DFT results

WC predicts that a (11-20)-oriented surface of Co$_{3}$Ag intermetallic (P-6m2) (3.9 Å film) has a magnetic moment of 1.39 μB per atom.

DFT (r2SCAN) gives a (11-20)-oriented surface of IrPt$_{2}$Sn$_{4}$ intermetallic (R-3m) (10.6 Å film) a density of states within about 0.2 eV of the Fermi energy of 0.448 states/eV per atom.

DFT-PBEsol gives neutral antisite Hf on the Nb sublattice ($\mathrm{Hf_{Nb}}$) (site 2 of 5) in HfNb$_{11}$ intermetallic (C2/m) (36-atom cell) a density of states within about 0.4 eV of the Fermi energy of 1.393 states/eV per atom.

BEEF-vdW gives AuBa₂N (R3m, #160) (remark: doubtful: it includes the strain energy of another functional's geometry) a formation energy from the elements of -0.65 eV atom⁻¹.